C4H9NO (space group P2_1/c); HSE06; calculated E_g 6.6 eV
La-Pd-Ga compound LaPd2Ga2 (space group I4/mmm); r²SCAN; NN Pd–Ga separation 2.52 Å; NN La–Pd separation 3.35 Å
Cs2NaAsBr6 (space group Fm-3m); r2SCAN+rVV10; calculated E_g 2.7 eV
Ti6Sn2N (space group Fm-3m); r²SCAN; C11 149 GPa; C12 132 GPa; C44 91.9 GPa
Zr5Cu4Al (space group P4/mmm); r²SCAN; C11 156 GPa; C12 96.1 GPa; C13 107 GPa; C33 151 GPa; C44 48.4 GPa; C66 47.9 GPa
Ca-Ni-Sn compound Ca3Ni6Sn5 (space group Immm); r²SCAN; formation energy from the elements -0.4 eV atom⁻¹
Hf-Ti-Zn-In compound HfTiZn2In (space group Amm2); r²SCAN; imaginary part of the interband dielectric function at 3 eV 12; imaginary part of the interband dielectric function at 5 eV 11
Sn4Bi3 (space group R-3m); r2SCAN+rVV10; Drude plasma energy ħΩ_p 7.00 eV; Fermi-surface rms average of v_F 12.3 ×10⁵ m/s; ρλ 13.1 ×10⁻¹⁶ Ω m²; ω_p,min 5.96 eV; maximum plasma frequency 7.47 eV; ρλ product along the best axis 11.8 ×10⁻¹⁶ Ω m²
La3Ir4Ga2 (space group C2/m); r²SCAN; 4s-projected electron count per Ga site in the occupied bands 1.2; DOS-weighted average of E − E_F over occupied Ga 4s states -7.17 eV; 4p-projected electron count per Ga site in the occupied bands 2.1; DOS-weighted average of E − E_F over occupied Ga 4p states -3.27 eV
ZnSbO2Br (space group P21/m); r2SCAN with spin–orbit coupling; VB spin splitting 0.00 meV; valence-band spin-splitting strength α_v 0.00 eV Å; CB spin splitting 0.00 meV; spin-splitting coefficient α for conduction electrons 0.00 eV Å
Yb-Sn compound Yb3Sn5 (space group Cmcm); r²SCAN; minimum Sn–Sn interatomic distance 3.04 Å; NN Yb–Sn separation 3.07 Å
Cs4TlSbCl12 (space group I4_1/amd); r2SCAN+rVV10; density-of-states mass of conduction electrons 0.77 mₑ; conduction-band effective DOS at 300 K 1.7e+19 cm⁻³; CB1–CB2 separation 0.39 eV; effective hole mass 7.1 mₑ; valence-band density-of-states effective mass 6.5 mₑ; effective valence band density of states (300 K) 4.2e+20 cm⁻³
Pa-Tc-Ga compound PaTc2Ga (space group P4/mmm); r²SCAN; worst-axis ρ_0λ 7.58 ×10⁻¹⁶ Ω m²
C8H17B10NO (space group P21); r2SCAN with spin–orbit coupling; VB spin splitting 0.00 meV; CB spin splitting 0.00 meV
FeNi14Si (iron nickel silicide) (space group P4/mmm); r²SCAN; Fe 3d PDOS at E_F (states/eV/Fe atom) 0.42; Ni 3d PDOS at E_F (states/eV/Ni atom) 1.15; Si 3p PDOS at E_F (states/eV/Si atom) 0.27
Fe-Co-Pd-Pt compound FeCoPdPt (space group I-4m2); r²SCAN; electric field gradient V_zz at Fe -1.55 ×10²¹ V/m²; asymmetry parameter η of the Fe EFG tensor 0.00; electric field gradient V_zz at Co -4.35 ×10²¹ V/m²; asymmetry parameter η of the Co EFG tensor 0.00; size of the Co NMR quadrupolar coupling C_Q 44.2 MHz; maximum cobalt nuclear quadrupole resonance (NQR) frequency 9.47 MHz
Ag3(AsF6)Br2 (space group C2/m); r²SCAN; density-of-states mass of conduction electrons 0.44 mₑ; conduction-band effective DOS at 300 K 7.3e+18 cm⁻³; CB1–CB2 separation 2.30 eV; effective hole mass 1.2 mₑ; valence-band density-of-states effective mass 1.6 mₑ; effective valence band density of states (300 K) 5e+19 cm⁻³
CaMgNiGe2 (space group I-4m2); r²SCAN; free-carrier plasma energy without interband screening 4.05 eV; minimum principal-axis bare plasma energy ħω_p,min 3.73 eV; lowest bulk plasmon energy 14.66 eV; solar-weighted absorptance of an optically thick sample 49 %; luminous transmittance of a 10 nm thick film 29 %; spectral extent of optical hyperbolicity 0.00 eV
Eu2SnO4 (europium tin oxide) (space group Pbam); r²SCAN; Eu 5d PDOS at E_F (states/eV/Eu atom) 0.017; Eu 4f PDOS at E_F (states/eV/Eu atom) 1.78; Sn 5s PDOS at E_F (states/eV/Sn atom) 0.021; Sn 5p PDOS at E_F (states/eV/Sn atom) 0.003; O 2p PDOS at E_F (states/eV/O atom) 0.021
Ge(PO4)F (space group Pnma); r2SCAN shifted to the HSE06 gap; lowest photon energy with direct absorption coefficient α_dir ≥ 1 μm⁻¹ 6.46 eV; calculated absorption threshold measured from the band-gap energy 0.99 eV; lowest photon energy with direct absorption coefficient α_dir ≥ 10 μm⁻¹ 7.34 eV; linear absorption coefficient (direct transitions, 589 nm) 0.00 per μm; maximum theoretical PV efficiency for a 0.5-micrometer-thick absorber (direct absorption only) 0.0 %
KNa2CeBr6 (potassium sodium cerium bromide) (space group R3); r2SCAN+U shifted to the HSE06 gap; long-wavelength refractive index 1.61; ion-clamped dielectric constant 2.59; index of refraction at 589 nm 1.63; double refraction at long wavelengths 0.001; Δn(589 nm) 0.001; Abbe's number 50
Ac6UO12 (actinium uranium oxide) (space group R-3); r²SCAN; 6d-projected electron count per Ac site in the occupied bands 1.1; mean energy of the filled actinium 6d states measured from the valence band edge -1.74 eV; 5f-projected electron count per Ac site in the occupied bands 0.4; mean energy of the filled actinium 5f states measured from the valence band edge -1.13 eV; 6d-projected electron count per U site in the occupied bands 1.7; mean energy of the filled uranium 6d states measured from the valence band edge -3.05 eV
Ca-Cu-Zn compound Ca2Cu5Zn5 (space group Pmmm); r²SCAN; imaginary part of the interband dielectric function at 3 eV 5.1; imaginary part of the interband dielectric function at 5 eV 4.9
KVCl3 (potassium vanadium chloride) (space group P6_3/mmc); r2SCAN with spin–orbit coupling; V orbital moment for magnetization along the c axis -0.023 μ_B; V orbital moment for magnetization along the b axis -0.020 μ_B